Calculated properties

formula & space group & theory & Bader partial charge averaged over Co sites [e] & Bader partial charge averaged over P sites [e] & Bader partial charge averaged over Se sites [e] \\
\hline
orthorhombic CoPSe & Pca2$_{1}$, no. 29 & r2SCAN meta-GGA & 0.38 & -0.02 & -0.35 \\